First-principles data

When FePt<sub>6</sub>Cu (P4/mmm) is calculated with PBEsol+DMFT, the maximum dynamically screened moment of a d shell in the paramagnetic state is 2.891 Bohr magnetons and the maximum instantaneous local moment of a d shell is 3.044 Bohr magnetons.
We ran DFT (LDA) on CoNiSi(001) (Pnma) (10.5 Å thick film) and found that its calculated electronic band gap is 0.00 eV.
When the point defect Re<sub>Bi</sub> in tetradymite-type Bi<sub>2</sub>Te<sub>2</sub>Se (substitution level 1/14) is calculated with DFT-HSE06, the total spin moment per cell is 2 Bohr magnetons.
When Hf substituting for Y in Y2CoIn8 (Cmmm) (1 in 6) is calculated with DFT-PBEsol, the substitutional energy is 1.50 eV.